| compound | symmetry | case | theory | remark | result |
|---|---|---|---|---|---|
| 5-layer stack of WS2 in AbA BaB AcA CaC AcA stacking | - | site order: bottom to top, uppercase = anion | rev-vdW-DF2 with spin-orbit coupling | not checked against measurements | valence band maximum relative to the vacuum above (at Γ) -5.377 eV; share of the valence band maximum on layer 1 from the bottom 3 %; share of the valence band maximum on layer 2 from the bottom 19 %; share of the valence band maximum on layer 3 from the bottom 39 %; share of the valence band maximum on layer 4 from the bottom 32 %; share of the valence band maximum on layer 5 from the bottom 7 % |
| m-Hf0.5Zr0.5O2 (010) slab in vacuum (P21/c, 2 cation layers) | - | Hf and Zr alternating from plane to plane, clean and uncapped | r2SCAN+rVV10 | not checked against measurements; it may have no barrier to the lower form; only metastable | polar displacement of the cations relative to the anions in the film's middle (in-plane magnitude) 0.084 Å; polar displacement of the cations relative to the anions in the film's middle (out-of-plane magnitude) 0.025 Å |
| NH3-induced splitting of Si(OH)2F-OSiH3 (SiO2 model cluster) at its Si–O bond under aqueous conditions | - | 1 M etchant, 3 more waters treated explicitly, associative channel | ωB97M-V/SMD//B3LYP-D4 | this method missed its lab check | Gibbs energy of the reactant complex relative to the separated reactants (25 °C) 13.5 kJ/mol; Gibbs energy of the first transition state relative to the separated reactants (Si-N forms, 25 °C) 38.9 kJ/mol; Gibbs energy of the first intermediate relative to the separated reactants (adduct, 25 °C) 16.4 kJ/mol; Gibbs energy of the second transition state relative to the separated reactants (Si-O forms, 25 °C) 58.9 kJ/mol; Gibbs energy of the second intermediate relative to the separated reactants (adduct, 25 °C) 56.9 kJ/mol; Gibbs energy of the third transition state relative to the separated reactants (3 H transfers, 25 °C) 92.6 kJ/mol |
| nitrogen-on-oxygen substitutional defect in InGaZnO4 (amorphous, low density, 5.24 g/cm³) | - | at an O site with original bond lengths of 1.86 and 1.88 Å (Ga–O) and 2.04 Å (Zn–O), EF at the CBM, relative to ½N2 and ½O2 | DD-PBE0 | a learned potential made the glass; not checked against measurements, and a related check on crystals missed; one site in one model | formation energy (charge +1) 6.27 eV; formation energy (charge -1) 3.19 eV |
| monoclinic HfO2 | P2_1/c | H interstitial (H_i), total magnetic moment 0 μB for q = +1 and 1 μB for q = 0, metastable configuration at q = 0 | DD-r2SCAN | one charge is never the lowest (negative U); the host also self-traps holes; such values missed their lab check | vertical emission energy if radiative (hole capture at charge 0) 4.87 eV |
| wurtzite Ga0.75Sc0.25N with B on 16.7% of the cation sites | - | stress-free, one quasi-random Ga28Sc12B8N48 cell, uniform polarization reversal through the layered hexagonal structure | DFT (r2SCAN) | not checked against measurements | switching barrier 232.4 meV per formula unit; energy of the reversed state relative to the start, with the dopants left in place -14.5 meV per formula unit |
| pristine Rh(111) | - | Ge atom (in GeH; bonded to H, and to 3 Rh of the surface) of reacted GeH4 (split into GeH (on Rh) and 3 × H (on Rh)), adsorbed at a surface density of 1.01 × 10¹⁴ per cm² | r2SCAN on r2SCAN+rVV10 geometries | other products may be lower | Bader charge of Ge (ground state) 0.70 e; Bader charge of Ge (with the core hole, counting its charge) 0.40 e; adsorbate's gain of Bader electrons with the core hole (which overstates the charge transfer) 1.22 |
| OH-terminated a-WO3 (4.1 OH/nm²) as a model for tungsten native oxide | - | reaction aniline → C6H7N(H)* (in which the surface's O-H bond parts, with what it took from the surface in brackets), slab cell with a surface area of 1.46 nm² | r2SCAN+rVV10 | not checked against measurements; one patch of a glass that a learned potential made | reaction energy (from the separated reactants to the adsorbed products) -1.31 eV |
| non-crystalline In–Ga–Zn oxide with [In]:[Ga]:[Zn] = 1:3:2 | - | O atom (bonded to 1 In and 2 Ga; 2.63 Å from the defect) at an O vacancy (charge 0; the missing O was bonded to 1 In and 2 Ga; nearest metals Ga at 1.5 Å, Ga at 1.6 Å, In at 2.7 Å, Zn at 3.3 Å and In at 3.5 Å) | LAK on r2SCAN geometries | such values missed their lab check; a learned potential made the glass | quadrupole coupling C_Q of ¹⁷O 4.71 MHz |
| polar orthorhombic ZrO2 | - | Cr-on-Zr substitution (Cr_Zr) | DD-RSH-CAM | this method missed its lab check | highest stable charge 1 e |
| the gas-phase dissociative electron attachment e⁻ + TaCl5(py) → TaCl5⁻ + pyridine | - | py: pyridine | PBE0-D3(BJ)//ωB97X-D3(BJ) | not checked against measurements | thermochemical threshold energy at 0 K -1.24 eV |
| Co adatom on free-standing monolayer phosphorene | - | - | r2SCAN+rVV10+SOC | the same atoms are lower as another defect; such values missed their lab check | transition level above valence band (+1/0) 0.28 eV; transition level below conduction band (+1/0) 0.75 eV; transition level relative to the vacuum level (+1/0) -4.92 eV; transition level above valence band (0/-1) 1.34 eV; transition level below conduction band (0/-1) -0.31 eV; transition level relative to the vacuum level (0/-1) -3.86 eV |
| wurtzite BeO | P63mc | N on O's site, charge -1, no free-carrier scattering, 1e20 defects/cm³, averaged over directions | HSE06 (partly with r2SCAN force constants) + T-matrix and Boltzmann transport | the same calculation in r2SCAN missed its lab check on dopants that give free carriers; the defect's scattering is probably a little low; the change in the bonds probably reaches beyond the atoms calculated | reduction of the lattice thermal conductivity at 300 K 15 %; added thermal resistivity at 300 K 0.46 m K/kW |
| gas-phase dissociative electron attachment e⁻ + Si(OMe) → Si + OCH3⁻ | - | - | ωB97M-V//ωB97X-D3(BJ) | not checked against measurements | thermochemical threshold energy at 0 K 3.08 eV |
| amorphous In-Ga-Zn oxide (In:Ga:Zn = 1:2:1) | - | hydroxyl's H at interstitial H (charge +1) | DFT (r2SCAN) | such values missed their lab check, which had only other elements; a learned potential made the glass; some sites include a lasting rearrangement of the glass | size of the quadrupole coupling C_Q of ²H (mean over 15 sites) 0.255 MHz; size of the quadrupole coupling C_Q of ²H (lowest of 15 sites) 0.183 MHz; size of the quadrupole coupling C_Q of ²H (highest of 15 sites) 0.310 MHz; scatter (1σ) of the size of the quadrupole coupling C_Q of ²H (over 15 sites) 0.036 MHz |
| amorphous SiO2 with 4.1 Si-CH3 per nm² | - | surface C atom (bonded to 3 H, and to C of the adsorbate; 1.6 Å below the adsorbate-free surface's top heavy atom) beside reacted MeCHO (turned into C3H7O (with CH3 from the slab, on Si)), coverage 0.69 per nm² | HSE06 ΔSCF on r2SCAN+rVV10 geometries | its lab check passed, but had no case like this; one small patch, and a learned potential made the glass; other products may be lower | core-level C 1s binding energy (from the vacuum level of the adsorbate-free surface, calibrated to one measured line) 289.32 eV |